DFT results

tetragonal RbAmTe4 (P4/nbm) | r2SCAN+rVV10 | average Bader volume of Rb 29.9 Å3 | average Bader volume of Am 22.7 Å3 | average Bader volume of Te 40.7 Å3
Ba2NbWO6 (Fm-3m) | r2SCAN+U | EFG V_zz (Ba) -0.018 ×10²¹ V/m² | EFG asymmetry parameter η at the Ba site 0.00 | magnitude of e²qQ/h at the Ba site 0.103 MHz | highest zero-field quadrupole resonance frequency of the Ba nuclei 0.051 MHz | EFG V_zz (Nb) -0.25 ×10²¹ V/m² | EFG asymmetry parameter η at the Nb site 0.00
C14H16Cl2PtS2 (P-1) | r2SCAN+rVV10 | conduction-band effective mass 3.20 m_e
cubic CaLaIn4 (F-43m) | r2SCAN meta-GGA | Ca 3d partial density of states at the Fermi level per eV per Ca atom 0.56 | La 5d partial density of states at the Fermi level per eV per La atom 1.42 | La 4f partial density of states at the Fermi level per eV per La atom 0.10 | In 5s partial density of states at the Fermi level per eV per In atom 0.060 | In 5p partial density of states at the Fermi level per eV per In atom 0.42
rhombohedral La8IrPt3Te4 (R-3m) | r2SCAN+rVV10 | ρλ along the worst axis 39.3 ×10⁻¹⁶ Ω m²
FePt3Ga (C2/c) | r2SCAN + spin-orbit coupling | magnetic anisotropy energy density 3.86 MJ/m³ | E_MAE 1.8 meV per magnetic atom | anisotropy field B_a 16 T | magnetic hardness parameter κ 3.56 | theoretical (BH)_max 76 kJ/m³ | spin-only saturation magnetization μ₀M_s 0.62 T
cubic Lu3Ga5O12 (Ia-3d) | r2SCAN meta-GGA | splitting of the top two valence bands 0.00 eV
hexagonal Gd5CuBi3 (P63/mcm) | r2SCAN+rVV10 | electron occupation of the 5d subshell per gadolinium atom 2.3 | DOS-weighted average of E − E_F over occupied Gd 5d states -2.15 eV | electron occupation of the 4f subshell per gadolinium atom 7.0 | DOS-weighted average of E − E_F over occupied Gd 4f states -5.82 eV | electron occupation of the 3d subshell per copper atom 9.7 | DOS-weighted average of E − E_F over occupied Cu 3d states -3.19 eV
ZrRh6Al5 (Cmmm) | r2SCAN meta-GGA | ρλ along the worst axis 34.9 ×10⁻¹⁶ Ω m²
monoclinic C8H18N2NiS2 (Pc) | r2SCAN+rVV10 | average Bader volume of N 7.9 Å3 | average Bader volume of H 6.4 Å3 | average Bader volume of Ni 13.9 Å3 | average Bader volume of C 8.2 Å3 | average Bader volume of S 28.6 Å3
rhombohedral Y3ScTe6 (R-3) | r2SCAN meta-GGA | r2SCAN gap without SOC 1.64 eV
orthorhombic Ta5Cu (Cmmm) | r2SCAN meta-GGA | color coordinate L* 80 | colour parameter a* 2 | CIE 1976 b* coordinate 5 | CIE 1976 a,b chroma 6
Hf6CoAs2 (P-62m) | r2SCAN meta-GGA | ρλ along the worst axis 48.5 ×10⁻¹⁶ Ω m²
RbLiSnTe2 (C2/m) | r2SCAN+rVV10 | formation energy -0.85 eV/atom
monoclinic C15H18BrNO3 (P21) | r2SCAN+rVV10 | density-of-states mass of conduction electrons 22 m_e | effective conduction band density of states (300 K) 2.6e+21 cm^-3 | energy of the next conduction band above the lowest one 0.00 eV | hole effective mass m_p* 8.2 m_e | m*_DOS,h 5.1 m_e | valence-band effective DOS at room temperature 2.9e+20 cm^-3
hexagonal Hf6Si2P (P-62m) | r2SCAN meta-GGA | dip position in the reflection spectrum 410 nm | reflectance at the dip 41 %
tetragonal MgPaF6 (I4/m) | r2SCAN meta-GGA | shortest Mg–F bond length 1.98 Å | shortest Pa–F bond length 2.20 Å
La4CuAu (Pnma) | r2SCAN meta-GGA | La 5d partial density of states at the Fermi level per eV per La atom 1.11 | La 4f partial density of states at the Fermi level per eV per La atom 0.12 | Cu 3d partial density of states at the Fermi level per eV per Cu atom 0.093 | Au 5d partial density of states at the Fermi level per eV per Au atom 0.081
Nowotny phase Nb5Si3N | r2SCAN meta-GGA | mean Bader charge on niobium atoms 1.07 e | mean Bader charge on silicon atoms -1.23 e | mean Bader charge on nitrogen atoms -1.65 e
cubic La6FeSn2 (Fm-3m) | r2SCAN meta-GGA | free-carrier plasma frequency 2.94 eV | RMS Fermi velocity 3.91 ×10⁵ m/s | product of resistivity and mean free path 22.9 ×10⁻¹⁶ Ω m²
C10H12N2O8S2 (P-1) | r2SCAN+rVV10 | mean Bader charge on carbon atoms 0.21 e | mean Bader charge on hydrogen atoms 0.21 e | mean Bader charge on oxygen atoms -1.21 e | mean Bader charge on nitrogen atoms -1.37 e | mean Bader charge on sulfur atoms 3.95 e
monoclinic RbLiTlF5 (C2/c) | r2SCAN meta-GGA | effective mass m_n* for electrons 5° away from the c axis 0.76 m_e | effective electron mass at 5° to the a* axis 1.0 m_e | electron effective mass along the b axis 1.1 m_e
monoclinic Rb2TeF7 (C2/c) | r2SCAN meta-GGA | size of the spin moment per tellurium atom with spin-orbit interaction included 0.15 μB
tetragonal Mg6NiRh2 (P42/mnm) | r2SCAN meta-GGA | EFG V_zz (Ni) 1.01 ×10²¹ V/m² | EFG asymmetry parameter η at the Ni site 0.56 | magnitude of e²qQ/h at the Ni site 3.95 MHz | highest zero-field quadrupole resonance frequency of the Ni nuclei 2.07 MHz | EFG V_zz (Rh) 1.76 ×10²¹ V/m² | EFG asymmetry parameter η at the Rh site 0.77